Calculated properties

| Crystal | Case | Theory | Remark | Reaction enthalpy at 298 K [eV] |
|---|---|---|---|---|
| reaction MoO2Cl2(g) + 3/2 N2H4(g) → Mo(s) + 3/2 N2(g) + 2 HCl(g) + 2 H2O(g) | - | CCSD(T) with measured sublimation enthalpies | - | -2.18 |
| the reaction Ru(PhEt)(chd)(g) → Ru(s) + cyclo[C(CHCH2)CHCHCHCHCH](g) + C6H6(g) + 2 H2(g) | PhEt: ethylbenzene, chd: 1,3-cyclohexadiene | ωB97M-V with measured sublimation enthalpies | this method missed its lab check | -0.03 |